* Li3PSeS3 (Amm2): PBE ΔHf -0.89 eV/atom
* Sn2Ge2SeS (P4mm): PBE (remark: doubtful: it includes the strain energy of another functional's geometry) ΔHf 0.03 eV/atom
* AlGa7P6Sb2 (Pm): PBE+D3(BJ) (remark: doubtful: it includes the strain energy of another functional's geometry) ΔHf -0.27 eV/atom
* In7N4P3 (R3m): PET-MAD-S 1.6 (machine-learned potential) ΔHf -0.06 eV/atom